Simulation summary

Crystal & Symmetry & Theory & Result \\
\hline
HfW₂AlC₂ & P6₃/mmc & PET-OMat-S (machine-learned potential) & bulk modulus B 228 GPa \\
AuNCO & Cmcm & rVV10 & ΔEf 0.32 eV atom⁻¹ \\